* ordered Hg₀.₅Cd₀.₅O (No. 166): r²SCAN+rVV10 formation energy per atom -0.9 eV per atom
* K₃MgIrH₆ (No. 149): DFT-r2SCAN formation energy per atom -0.3 eV per atom
* BaMoO₄ (No. 141): DFT-r2SCAN formation energy per atom -2.7 eV per atom; vs observed: BaMoO4 (I41/a): formation enthalpy -373.8 kcal/mol (298 K)
* KScTe₂ (No. 166): DFT-r2SCAN formation energy per atom -1.5 eV per atom
* B19 Mg₀.₅Cd₀.₅: DFT-r2SCAN formation energy per atom -0.1 eV per atom; vs observed: formation enthalpy -16.3 kJ/mol for MgCd (B19)
* Zn₃WN₄ (No. 186): DFT-r2SCAN formation energy per atom -0.4 eV per atom
* MgSn₄O₂(BO₃)₂ (No. 81): DFT-r2SCAN formation energy per atom -1.9 eV per atom
* Tl2In2Te3 (R-3m): r²SCAN+rVV10 formation energy per atom -0.4 eV per atom
* Tl₄BSe₃Br (No. 160): DFT-PBEsol formation energy per atom -0.3 eV per atom
* Nb₂PTe₂ (No. 166): r²SCAN+rVV10 formation energy per atom -0.7 eV per atom
* BaTb₂MgO₅ (No. 62): DFT-r2SCAN formation energy per atom -3.4 eV per atom
* CaZnGaSiP (No. 156): DFT-r2SCAN formation energy per atom -0.5 eV per atom